compound; case; theory; remark; change in the same atom's Si 2p binding energy on introducing the defect [eV]; initial-state Si 2p binding energy shift relative to the same atom in the defect-free structure [eV]; Si 2p chemical shift due to final-state effects, relative to the same atom in the defect-free system [eV]
Si₃N₄/Si(001); "Si atom (bonded to 4 N at 1.67 to 1.76 Å; 2.2 Å from the defect's centre; 1.7 Å into the amorphous Si3N4 from the interface) at an N dangling bond (backed by two Si) with added F (charge 0; at the interface) in a stack"; PBEsol ΔSCF on HSE06 geometries; "atoms' shifts narrowly missed their lab check; one small model of the interface; the frozen core made Si's shifts 12% too large in test molecules"; 0.24; 0.31; -0.07